DFT results

| Formula | Space group | Method | Formation energy [eV per atom] |
|---|---|---|---|
| MoTc2Si | P4/mmm | DFT (PBEsol) | -0.29 |
| Ba2Ti2NF9 | P-1 | r²SCANh | -3.73 |
| VWSe2S2 | P-6m2 | r²SCAN+rVV10 | -0.82 |
| Co3Cu2Al9 | P63/mmc | r2SCAN meta-GGA | -0.31 |
| Na3Li3Sb2F12 | Ia-3d | rev-vdW-DF2 | -2.71 |
| TlAlGeSiO6 | I41/a | r2SCAN meta-GGA | -2.44 |
| Ti2TaB4 | Imm2 | r2SCAN meta-GGA | -1.00 |
| Li2CuBN2 | P42/mnm | r²SCAN+rVV10 | -0.67 |